Simulation summary

Compound & Case & Method & Remark & Result \\
\hline
c-BN & Zn(i) center, N_defect = 1E+20 cm-3, zero defect charge & r2SCAN + T-matrix and Boltzmann transport & this method missed its lab check & lattice thermal conductivity at 300 K (free paths limited by boundaries to 20 nm) 47.0 W/(m K); lattice thermal conductivity at 300 K (free paths limited by boundaries to 100 nm) 93.0 W/(m K); lattice thermal conductivity at 300 K (free paths limited by boundaries to 1000 nm) 136 W/(m K) \\
dissociation of adsorbed AlH(CH3O) into Al(CH3O)* and H* on Al-terminated ZrAl3(110) (D0₂₃ structure) & - & r2SCAN+rVV10//rev-vdW-DF2 & this method puts whole depositions too far uphill & reaction energy (each species adsorbed separately) 0.38 eV \\
monoclinic HfO2(-111) hydroxylated to 2.3 bridged and 2.3 terminal OH groups/nm² & N atom (bonded to H and 2 C, and to Hf of the surface; donating an H bond to O) of intact adsorbed HNEt2, coverage 0.76 × 10¹⁴ cm⁻² & PBEsol ΔSCF on r2SCAN+rVV10 geometries & its lab check passed, but had no case like this & core-level N 1s binding energy (from the vacuum level of the adsorbate-free surface, calibrated to one measured line) 404.37 eV \\
a shorted capacitor of wurtzite Al0.67Sc0.33N (0001) between Pt(111) electrodes & 8 cation planes thick, ordered alloy with zigzag chains of the rarer cation, fcc Pt strained to fit the film, abrupt single-domain model, polarized from bottom to top, with one N vacancy in the layer of cation plane 7 from the bottom, one per 55 Å², neutral cell & r2SCAN+rVV10 & not checked against measurements & distance from the emptied site to the nearest Sc (after relaxation) 2.13 Å; distance from the emptied site to the nearest Al (after relaxation) 1.90 Å \\
TaN(100) (cubic, clean, distorted) & Cl atom (bonded to Si) of intact adsorbed SiCl4, coverage 0.65 × 10¹⁴ cm⁻² & r2SCAN ΔSCF on r2SCAN+rVV10 geometries & its lab check passed, but had no case like this; the thin slab distorts; the surface is metastable, as it has a lower form; partly dissociated, with a bond stretched by over 18%; the slab is probably too thin, so it may be 0.4 eV off; at best metastable, as a reacted form is lower & core-level Cl 2p3/2 binding energy (from the Fermi level, calibrated to one measured line) 199.80 eV \\
anatase TiO2(001) following replacement of oxygen by bromine on the bare surface, 3.1 O/nm² removed and 2 Br added per O & reaction O(surface) + 2 HBr(g) → 2 Br(surface) + H2O(g), 1.28 nm² surface cell & RPBE//r2SCAN+rVV10 & not checked against measurements; a rebuilt layer, which a real surface needn't reach; the starting surface has a lower form & mean reaction energy (from 1.6 per nm² up to this coverage) -0.20 eV \\
aniline adsorbed on AlN(0001), with OH on three in four of the top Al atoms and H2O on the rest & coverage 1.00 per nm², intact & r2SCAN+rVV10 & the slab has an unscreened polarization field; the surface is metastable, as it has a lower form & deformation energy of the surface 0.53 eV; deformation energy of the adsorbate 0.13 eV; interaction energy of the deformed adsorbate and surface -1.37 eV; nonlocal dispersion term of the adsorption energy -0.35 eV \\
single O atom inserted into amorphous Ru50Ti50 & cell average, θ = 1/2 at the most stable site, in equilibrium with ideal-gas triplet O2 & RPBE on rescaled r2SCAN geometries & not checked against measurements; a learned potential made the glass & log10 of the gas pressure in bar (25 °C) -115.1; log10 of the gas pressure in bar (100 °C) -90.1; log10 of the gas pressure in bar (400 °C) -45.8 \\
hydroxylated α-cristobalite SiO2(101) (single silanols, 4.9 OH/nm²) & band of the rock of CH2 bonded to C and N (mixed with the C-C stretch of CH2 bonded to C and N; the 3rd highest in wavenumber of 4 such; one mode per cell) at the reacting site after the step O-H* + SiMe3(NC4H8) → O-SiMe2(NC4H8)* + CH4, cell area 1.6 nm² & DFT-PBEsol & such values missed their lab check in r2SCAN+rVV10; the product may have lower forms & harmonic wavenumber 936 cm-1 \\
abstraction reaction Al(CH3)2Cl + GeH3 → Al(CH3)2 + GeH3Cl in the gas phase & - & collision-limit rate theory on r2SCAN-D4//ωB97X-D3(BJ) & no saddle was found, and the real rate may be far lower & log10 of an upper bound on the rate constant in cm³ molecule⁻¹ s⁻¹ (100 °C, high-pressure limit) -24.4; log10 of an upper bound on the rate constant in cm³ molecule⁻¹ s⁻¹ (200 °C, high-pressure limit) -21.2; log10 of an upper bound on the rate constant in cm³ molecule⁻¹ s⁻¹ (300 °C, high-pressure limit) -19.1; log10 of an upper bound on the rate constant in cm³ molecule⁻¹ s⁻¹ (400 °C, high-pressure limit) -17.7 \\
GaSe multilayer of 4 layers with stacking sequence AbbA, CaaC, AbbA, BccB & stacking notation starts at the bottom, capitals mark anions & HSE06 on r2SCAN+rVV10 geometries & not checked against measurements & mean electrostatic potential at layer 2's atoms minus layer 1's (from the bottom) 23.9 mV; mean electrostatic potential at layer 3's atoms minus layer 2's (from the bottom) -15.7 mV; mean electrostatic potential at layer 4's atoms minus layer 3's (from the bottom) -23.6 mV \\
gas-phase dissociative ionization e⁻ + Mo(CO)5(NMe3) → Mo(CO)4(NMe3)⁺ (rearranged) + CO + 2 e⁻ & - & r2SCAN-D4//ωB97X-D3(BJ) & not checked against measurements & thermochemical threshold energy at 0 K 8.92 eV \\
a-InGaZnO (In:Ga:Zn = 5:1:3) & O atom (bonded to 3 In and 1 Zn; 3.12 Å from the defect) at interstitial H (charge -1; as a hydroxyl; nearest metals Zn at 2.3 Å, In at 2.6 Å, Ga at 2.8 Å, In at 2.9 Å and Zn at 3.0 Å) & LAK on r2SCAN geometries & such values missed their lab check; a learned potential made the glass; it may ionize in a larger cell; metals trap two of the electrons, and in HSE06 such forms are almost never as stable as charge +1 & quadrupole coupling C_Q of ¹⁷O -1.91 MHz \\
CHCF2 adsorbed on Ir(100) & - & rev-vdW-DF2 & - & shortest bond from adsorbate C to surface Ir 2.07 Å; C-H bond length within the adsorbate 1.10 Å; C-C bond length within the adsorbate 1.50 Å; longest C-F bond length within the adsorbate 1.43 Å \\
the aqueous cleavage of the Si-O bond of SiF3-OSiH3 (a cluster model of SiO2) by water (helped by acetic acid) & 3 further explicit waters, etchant at 1 mol/L, associative path & ωB97M-V/SMD//B3LYP-D4 & this method missed its lab check & electronic energy of the reactant complex relative to the separated reactants -32.2 kJ/mol; electronic energy of the first intermediate relative to the separated reactants (adduct) -50.0 kJ/mol; electronic energy of the second transition state relative to the separated reactants (Si-O forms) -33.9 kJ/mol; electronic energy of the second intermediate relative to the separated reactants (adduct) -67.1 kJ/mol; electronic energy of the third transition state relative to the separated reactants (2 H transfers) -33.9 kJ/mol; electronic energy of the third intermediate relative to the separated reactants (adduct) -53.0 kJ/mol \\
Ge(100)-2×1 saturated with one SH and one H per dimer (SH groups aligned on one side of the row) & band of the antisymmetric C-H stretch of CH3 bonded to Si (6 modes per cell) at the reacting site after the step S-H* + SiMe3(NMe2) → S-SiMe3* + HNMe2, cell area 1.3 nm² & rev-vdW-DF2 & not checked against measurements; the product may have lower forms & infrared intensity (per cell, field normal to the surface) 13 km/mol \\
In_3 on NH-terminated TiN(111), NH filling every site of the next N layer & unreacted with the surface & r2SCAN+rVV10 & this method missed its lab check; an idealized termination & energy of the heaped or upright form less the flat-lying form 0.22 eV \\
near-interface V_Ga for SiO2 on polar-face Al0.25Ga0.75N & 5.8 Å deep in Al0.25Ga0.75N, measured from interface 1 (metal-polar (0001) face of Al0.25Ga0.75N against SiO2), 4 N neighbours & TASK & one site in one model; a metastable level in HSE06; the defect moves or rebonds away from this site; includes a wider rearrangement of the stack; not converged with the cell's size; an unsure charge correction; the same calculation in HSE06 missed its lab check & transition level above valence band of Al0.25Ga0.75N (+3/+2) 1.15 eV \\
an extra B atom in amorphous Ti42Si8N50 & in one cell, at the highest saddle of the easiest endless path, with nearby atoms N 1.39, Si 1.90, Si 2.14, Ti 2.15 Å away, without zero-point energy & RPBE on rescaled r2SCAN geometries & not checked against measurements; a cell of the glass isn't fully settled; the settled glass's own saddles weren't calculated, which makes the barrier unsure; for H in metallic glasses such barriers are mostly above the measured ones; a learned potential made the glass & activation energy of permeation (per atom, from α-rhombohedral B) 2.06 eV \\
the reaction HN(CH3)2* → N(CH3)2* + H* on Si/Ti-terminated Ti5Si3(0001) & - & rev-vdW-DF2 & this method missed its lab check; the program warned about an electronic state & activation barrier from the adsorbed reactant 0.74 eV; energy of the transition state relative to the gas-phase reactant -0.68 eV \\
gaseous VH(vinyl)3 & name: hydridotrivinylvanadium & binary-encounter-Bethe (BEB) theory on G0W0 levels//ωB97X-D3(BJ) & not checked against measurements & total electron-impact ionization cross section at 50 eV 20.1 Å²; total electron-impact ionization cross section at 70 eV 21.1 Å²; total electron-impact ionization cross section at 100 eV 20.4 Å²; total electron-impact ionization cross section at 200 eV 16.2 Å²; total electron-impact ionization cross section at 500 eV 9.50 Å²; total electron-impact ionization cross section at 1000 eV 5.76 Å² \\
AlHCp adsorbed on Al/Cu-terminated η2-CuAl(001) (axes b < c < a) & - & optB88-vdW//rev-vdW-DF2 & the same calculation in rev-vdW-DF2 missed its lab check & formation energy (against Al(s), CH4(g) and H2(g)) 4.64 eV \\
P63mc InN containing 2.0×10²¹ cm⁻³ of Si_In substitutional defects (6.25% of In sites) & periodic dopants in the neutral charge state, lattice vectors of the r2SCAN-relaxed undoped host, spin-orbit effects omitted & TASK on r2SCAN geometries & the same calculation in HSE06 missed its lab check & computed change in the band gap on doping (between the host-like band edges) -0.151 eV \\
clean (110) surface of GaP & reaction Te(C2H5)2(g) → TeC2H5* + C2H5* (dissociative adsorption; TeC2H5 goes to the Ga atom and C2H5 to the P atom) at two bonded surface atoms (bare Ga and bare P), 1.25 nm² supercell & RPBE//r2SCAN+rVV10 & not checked against measurements & adsorption energy before reaction (negative if bound) -0.36 eV; reaction energy (from the separated reactants to the product) -0.56 eV \\
interstitial H near the interface of ZrO2/SiO2 on Si(001) & 0.7 Å into the amorphous SiO2 from interface 2, the first interface of SiO2 with ZrO2, bonded to 1 O at charge +1, bonded to 1 Zr at charge -1, Fermi level at the VBM of Si, against H2 molecules & DFT-HSE06 & one site in one model; its depth differs with its charge; not checked against measurements & formation energy (charge -1) 0.77 eV \\
the aqueous cleavage of the Si-H bond of Si(SiH3)2(OH)-H (a cluster model of silicon) by acid hydrolysis with H3O⁺ & 3 further explicit waters, etchant at 1 mol/L, direct path with no adduct & ωB97M-V/SMD//B3LYP-D4 & this method missed its lab check; probably too high, as the hydronium must stay beside the bond & electronic energy of the reactant complex relative to the separated reactants -33.0 kJ/mol; electronic energy of the transition state relative to the separated reactants (Si-O forms, Si-H breaks and 2 H transfers) 64.3 kJ/mol; electronic energy of the product complex relative to the separated reactants -73.1 kJ/mol \\
near-interface Ge vacancy in Al2O3/Ge(001) & Ge region, 3.3 Å from its upper (001) boundary with Al2O3 (interface no. 1), 4 Ge in the site's first coordination shell & DFT-HSE06 & one site in one model; shallow levels aren't counted; includes a wider rearrangement of the stack; the defect moves or rebonds away from this site; its rebonding leaves an atom further out short of a bond; a charge may be bound only by the small cell & stable charge with the Fermi level at the VBM of Ge 0.00 e; stable charge with the Fermi level at the CBM of Ge -2 e \\
Mn impurity at the fcc Rh Σ9 (221)[1-10] symmetric tilt GB & occupying Rh lattice sites, 2.31 solutes per nm² & DFT-PBEsol & - & magnetic moment of the Mn solute 3.06 μB \\
bare GaP(110) surface & neutral Mg atom on Ga's site, 1.25 nm² surface cell & RPBE//r2SCAN+rVV10 & r2SCAN+rVV10 missed its lab check & segregation energy from the sixth atomic layer to the top atomic layer (negative if favourable) -0.17 eV; segregation energy from the sixth atomic layer to the second atomic layer (negative if favourable) -0.19 eV; segregation energy from the sixth atomic layer to the third atomic layer (negative if favourable) -0.02 eV; segregation energy from the sixth atomic layer to the fourth atomic layer (negative if favourable) -0.01 eV \\
α-AlF3(01-12) carrying one AlF3 adspecies & ligand transfer F* + GeCl4 → Cl* + GeFCl3, which hands Cl to the added Al atom (originally bonded to 5 F), 1.92 nm² surface cell & r2SCAN+rVV10 & - & Bader charge of the reacting Al atom at the transition state 2.61 e; Bader charge of the reacting F atom at the transition state -0.80 e; Bader charge of the reacting Ge atom at the transition state 2.11 e; Bader charge of the reacting Cl atom at the transition state -0.78 e \\
the reactant complex of the gas-phase ligand exchange Ni(tmeda)Cl2 + SiH3N(CH3)2 → Ni(N(CH3)2)(tmeda)Cl + SiH3Cl & triplet; tmeda: tetramethylethylenediamine & ωB97X-D3(BJ) & - & Si-Cl distance (bond that the reaction forms) 2.95 Å; Si-Cl Mayer bond order (bond that the reaction forms) 0.16 \\
the aqueous cleavage of the Si-O bond of Si(CH2CH2CF3)(OH)2-OSiH3 (a cluster model of a low-k film or a silane's monolayer) by H3PO4 & 3 further explicit waters, etchant at 1 mol/L, an alternative to the lowest path found, associative path & r2SCAN-D4/SMD//B3LYP-D4 & this method missed its lab check & Gibbs energy barrier at 25 °C (largest rise from the reactants or any minimum reached first) 73.7 kJ/mol \\